{"formula": "NbSi2 on an AlGaN2 (000-1) substrate", "xc": "DFT (r2SCAN)", "interface energy [J/m²]": 1.73}